Compound	Case	Theory	Remark	Result
hydroxylated α-cristobalite SiO2(101) (single silanols, 4.9 OH/nm²)	F atom (bonded to Si of the surface) of reacted ClF3 (split into ClF2HO (with OH from the slab, with no bond to the surface) and F (on Si)), adsorbed at a surface density of 0.61 × 10¹⁴ per cm²	r2SCAN ΔSCF on r2SCAN+rVV10 geometries	not checked against measurements; other products may be lower	core-level F 1s binding-energy shift (relative to F bonded to Cl in gaseous ClF3, the mean over its unlike such atoms) -0.63 eV; initial-state part of the F 1s shift (relative to F bonded to Cl in gaseous ClF3, the mean over its unlike such atoms) -0.78 eV; final-state (screening) part of the F 1s shift (relative to F bonded to Cl in gaseous ClF3, the mean over its unlike such atoms) 0.15 eV
NH2- and NH-covered beta-phase Si3N4(0001) (6.0 and 6.0 per nm², respectively)	F atom (in F4H3MoN2; bonded to Mo; accepting an H bond from N) of the adsorbed product of the step N-MoF5* + N2H4 → N-MoF4(NHNH2)* + HF (earlier: MoF6 binds at N-H and loses F as HF), adsorbed at a surface density of 0.67 × 10¹⁴ per cm²	HSE06 ΔSCF on r2SCAN+rVV10 geometries	not checked against measurements; the product may have lower forms	core-level F 1s binding-energy shift (relative to F bonded to Mo in gaseous MoF6) -6.15 eV